{"formula": "ε-TaN(101̄1) slab with a layer of F adatoms on its N-terminated surface", "case": "1.12 nm² cell", "xc": "optB88-vdW//rev-vdW-DF2", "remark": "not checked against measurements; the surface itself rearranges", "mean formation energy per adsorbate (14.3 per nm², against F2(g)) [eV]": -4.13}
{"formula": "SiF adlayer on the Rh(111) surface", "case": "1.01 nm² cell", "xc": "optB88-vdW//rev-vdW-DF2", "remark": "the surface itself rearranges", "mean formation energy per adsorbate (11.9 per nm², against HF(g), SiH4(g) and H2(g)) [eV]": -2.53}
{"formula": "(101̄1) facet of Ni₂Al₃, Al-terminated, with adsorbed Al atoms", "case": "1.21 nm² cell", "xc": "r²SCAN+rVV10//rev-vdW-DF2", "remark": "not checked against measurements", "mean formation energy per adsorbate (0.8 per nm², against Al(s)) [eV]": 0.00, "mean formation energy per adsorbate (2.5 per nm², against Al(s)) [eV]": -0.12, "mean formation energy per adsorbate (4.1 per nm², against Al(s)) [eV]": -0.08}
{"formula": "I adlayer on the Si-terminated C54 TiSi₂(111) surface", "case": "1.36 nm² cell", "xc": "RPBE//rev-vdW-DF2", "remark": "not checked against measurements", "mean formation energy per adsorbate (0.7 per nm², against I2(g)) [eV]": -0.97, "mean formation energy per adsorbate (2.2 per nm², against I2(g)) [eV]": -0.90, "mean formation energy per adsorbate (3.7 per nm², against I2(g)) [eV]": -0.94, "mean formation energy per adsorbate (4.4 per nm², against I2(g)) [eV]": -0.93, "mean formation energy per adsorbate (5.1 per nm², against I2(g)) [eV]": -0.81, "mean formation energy per adsorbate (5.9 per nm², against I2(g)) [eV]": -0.75}